DFT results

Task: estimate the PBEsol ΔSCF on r²SCAN+rVV10 geometries result for a surface Hf atom (bonded to 3 O and 3 F, and to Cl of the adsorbate; 2.1 Å below the adsorbate-free surface's top heavy atom) beside intact adsorbed TiCl4 on F-terminated m-HfO2(-111) (18.3 F nm⁻²) (coverage 0.76 per nm²) (remark: its lab check passed, but had no case like this; the surface is metastable, as it has a lower form; partly dissociated, with a bond stretched by over 18%; a bond of the surface opens; less sure for a transition metal in a compound).
Answer: XPS chemical shift of Hf 4f7/2 from the substrate component 0.74 eV

Q: What does ωB97M-V/SMD//B3LYP-D4 give for the aqueous cleavage of the Si-F bond of Si(OSiH3)3-F (a cluster model of fluorinated SiO2) by OH⁻ (3 further explicit waters, etchant at 1 mol/L, associative path) (remark: this method missed its lab check; the change with temperature is unreliable; rough, as its top isn't a saddle)?
A: The per-bond log10 TST rate (rate in s⁻¹) for 1 M etchant at T = 80 °C is 5.2.

Task: estimate the r²SCAN on HSE06 geometries result for F on O's site next to a vacancy of O in hexagonal La2O3 [P-3m1] (charge -1, spin 1, on the O site with 6 La at a mean 2.73 Å and the O site with 4 La at a mean 2.39 Å, about Cs symmetry, nucleus: La with 7 O at 2.32 to 2.75 Å, 6.62 Å from the atom with the most spin, mean of 2 alike) (remark: hardly checked against measurements for such a metal; the orbital term is left out, and may be large; the isotropic part lacks core polarization).
Answer: isotropic hyperfine constant a_iso of ¹³⁹La 8.52 MHz and anisotropic HF constant b of ¹³⁹La (defined by A∥ = a + 2b) -0.15 MHz

Task: estimate the r2SCAN meta-GGA result for the V_Mo–F complex in MoSi2 [I4/mmm] (F next to 1 Si).
Answer: partial charge on fluorine from Bader analysis -0.94 e and fluorine atomic volume V from Bader partitioning 10.0 Å³

Task: estimate the r²SCAN-D4//ωB97X-D3(BJ) result for the gas-phase abstraction Ru(acac)2(CO)2 + OH → Ru(CH3C(O)CHC(CH2)O)(acac)(CO)2 + H2O (acac: acetylacetonate) (remark: the same calculation in ωB97M-V missed its lab check on transition metals' reaction enthalpies).
Answer: heat of reaction ΔH at 298 K -106.2 kJ/mol

Q: What does HSE06 hybrid DFT give for O_i near the a-HfO2/a-Al2O3 interface (3.2 Å into the amorphous HfO2 from interface 2, bonded to 1 Al + 1 Hf + 1 O at charge +2, bonded to 1 Al + 2 Hf at charge -2) (remark: one site in one model)?
A: The total spin magnetic moment (q = 0) is 0.00 μB, the shortest bond length of the O atom, to O, charge state 0 is 1.418 Å and the IAO-based partial atomic charge on O at total charge 0 is -0.42 e.

Task: estimate the r²SCAN+rVV10 result for a Si dangling bond (backed by three O) near the interface of SiO2 on Si0.75Ge0.25(001) strained to Si (3.6 Å into the amorphous SiO2 from interface 2, total charge 0, reaction: Si-H + NH3 → Si-NH2 + H2) (remark: one path at one site in one model; the products have a lower arrangement; not checked against measurements).
Answer: backward barrier 1.69 eV

Q: What does HSE06 on r²SCAN geometries give for an O atom (bonded to 3 Ga; 3.16 Å from the defect) (the lower in coupling of 2 such) at interstitial H (charge -1; as a hydroxyl; nearest metals Ga at 2.3 Å, Ga at 2.8 Å, Ga at 2.8 Å, Ga at 2.8 Å and Ga at 3.2 Å) in amorphous indium gallium oxide with an atomic In:Ga ratio of 1:5 (remark: such values missed their lab check; a learned potential made the glass; the structure isn't a minimum in HSE06; metals trap two of the electrons, and in HSE06 such forms are almost never as stable as charge +1)?
A: The ¹⁷O NMR quadrupolar coupling parameter C_Q is 5.28 MHz.

Task: estimate the LAK on r²SCAN geometries result for an O atom (bonded to 2 In and 1 Ga; 3.93 Å from the defect) at interstitial H (charge +1; as a hydroxyl; nearest metals In at 2.4 Å, In at 2.4 Å, In at 3.0 Å, Ga at 3.1 Å and Ga at 3.1 Å) in amorphous indium gallium oxide with an atomic In:Ga ratio of 2:1 (remark: such values missed their lab check; a learned potential made the glass).
Answer: ¹⁷O NMR quadrupolar coupling parameter C_Q 3.10 MHz

Task: estimate the harmonic transition-state theory on RPBE//rev-vdW-DF2 result for the reaction Ir(MeCp)(cod)* → Ir(cyclo[CCH2CH2CHCHCH2CH2CH])(MeCp)* + H* on Ir(100) (cod: 1,5-cyclooctadiene).
Answer: base-10 logarithm of the forward reaction rate constant in s⁻¹ at 200 °C 5.0, base-10 logarithm of the forward reaction rate constant in s⁻¹ at 300 °C 6.4, base-10 logarithm of the forward reaction rate constant in s⁻¹ at 400 °C 7.5 and log10 of the reaction probability per incident gas molecule at 300 °C -12.6

Q: What does GGA-PBEsol give for randomly distributed Co_Al substitutional defects in Al [Fm-3m] (12.0 per 100 lattice sites, begun with parallel moments)?
A: The RMS atomic displacement from lattice sites is 0.18 Å and the largest principal strain against the perfect crystal at equal volume, in any cell, uncertain by up to 2 points is 0.7 %.

Q: What does GGA-PBEsol give for wurtzite-structure Zn0.67Mg0.33O with 8.33% of its cation sites occupied by Ca (stress-free, one quasi-random Zn28Mg16Ca4O48 cell, lowest unconstrained path found for polarization reversal in 48 formula units) (remark: not checked against measurements; its saddle is one of uniform reversal)?
A: The ΔEsw (switching barrier) is 44.8 meV per formula unit.

Q: What does GGA-PBEsol give for the band of the skeletal bend at N bonded to two C and Hf (mixed with the skeletal bend at Hf bonded to three N and two O; the 2nd highest in wavenumber of 3 such; 2 modes per cell) at the reacting site after the step O-H* + Hf(NEt2)4 → O-Hf(NEt2)3* + HNEt2 on α-cristobalite SiO2(101) with a single-silanol density of 4.9 nm⁻² (1.6 nm² cell) (remark: not checked against measurements; the product may have lower forms; less sure, as it couples to atoms that were held)?
A: The infrared intensity per cell for polarization perpendicular to the surface is 19 km/mol.

Q: What does r²SCAN+rVV10 give for a single Cu adatom on W(110) with Zn in a quarter of its top layer (remark: the added element's arrangement is assumed)?
A: The shortest distance to an Zn atom at the most stable adsorption site is 2.35 Å.

Task: estimate the r²SCAN on r²SCAN+rVV10 geometries result for a surface O atom (bonded to 3 Ru, and to Hf of the adsorbate; 0.1 Å above the adsorbate-free surface's top heavy atom) beside intact adsorbed Hf(MeCp)2Me(OMe) on Ru(0001) with one hcp-bound O atom per four top-layer Ru atoms (2×2 periodicity) (coverage 0.57 per nm²) (remark: at best metastable, as a reacted form is lower).
Answer: ground-state Bader charge of O -1.02 e and Bader charge on O in the core-hole state, including the charge of the hole -0.73 e

Q: What does RPBE//r²SCAN+rVV10 give for the reaction Al* + 3 F* + iPrOH(g) → Al vacancy + AlF2(OiPr)(g) + HF(g) at a top Al atom (originally bonded to 5 F) on α-AlF3(01-12) at its fivefold site (1.92 nm² cell) (remark: r2SCAN+rVV10 missed its lab check on which materials etch)?
A: The ΔE_rxn per atom removed (overall reaction) is 3.77 eV.